First-principles data

| Compound | System | Functional | Remark | Result |
|---|---|---|---|---|
| WOCl4 adsorbed on bare α-Al2O3(0001) | coverage 0.73 per nm², intact | r2SCAN+rVV10 | partly dissociated, with a bond stretched by over 18%; at best metastable, as a reacted form is lower in r2SCAN+rVV10; a bond of the surface opens | minimum Cl-Al distance between adsorbate Cl and surface Al 2.21 Å; minimum O-Al distance between adsorbate O and surface Al 1.91 Å; minimum W-O distance between adsorbate W and surface O 1.81 Å; largest-magnitude change in W-Cl bond length on adsorption (signed) 0.480 Å; largest-magnitude change in W-O bond length on adsorption (signed) 0.068 Å |
| BCl3 adsorbed on bare AlN(10-10) | coverage 1.08 per nm², intact | r2SCAN+rVV10 | at best metastable, as a reacted form is lower in r2SCAN+rVV10 | minimum Cl-Al distance between adsorbate Cl and surface Al 2.67 Å; largest-magnitude change in B-Cl bond length on adsorption (signed) 0.028 Å |
| atomic Cl adsorbed on bare Al(111) | coverage 0.91 per nm² | RPBE | - | minimum Cl-Al distance between adsorbate Cl and surface Al 2.21 Å |
| IrCl(CO)3 adsorbed on Al/Ir-terminated IrAl(110) | - | rev-vdW-DF2 | some starts fell apart, so it may be short-lived | nearest surface Al distance from adsorbate Cl 2.66 Å; longest intra-adsorbate Ir-C bond length 2.04 Å; longest intra-adsorbate C-O bond length 1.26 Å; d(Ir–Cl) in the adsorbate 2.72 Å |
| clean NiAl(110) with adsorbed Cl2 | coverage 1.08 per nm², reacted: split into 2 × Cl (on Al and Ni), 1 Cl-Cl bond opened | r2SCAN+rVV10 | - | minimum Cl-Al distance between adsorbate Cl and surface Al 2.38 Å; minimum Cl-Ni distance between adsorbate Cl and surface Ni 2.36 Å |
| adsorbed Cl atom on the Al-terminated RuAl(100) surface precovered with 20.5 O atoms/nm² | supercell area of 1.07 nm² | rev-vdW-DF2 | the surface itself rearranges; the layer rearranges into a lower form than its reference; may include a further rebuilding of the surface | nearest surface Al distance from adsorbate Cl 2.23 Å |
| Al(hfac)Cl2 adsorbed on Al-terminated θ-CuAl2(001) | hfac: hexafluoroacetylacetonate | rev-vdW-DF2 | - | nearest surface Al distance from adsorbate Cl 2.65 Å; nearest surface Al distance from adsorbate O 1.96 Å; nearest surface Al distance from adsorbate C 2.21 Å; longest intra-adsorbate Al-Cl bond length 2.17 Å; longest intra-adsorbate Al-O bond length 1.85 Å; longest intra-adsorbate O-C bond length 1.48 Å |
| Al(CH3)2ClI adsorbed on the Al-terminated Al3Ti(110) surface | - | rev-vdW-DF2 | - | nearest surface Al distance from adsorbate Cl 2.43 Å; nearest surface Al distance from adsorbate I 2.81 Å; d(Al–C) in the adsorbate 1.96 Å; d(Al–Cl) in the adsorbate 2.32 Å; d(Al–I) in the adsorbate 2.73 Å |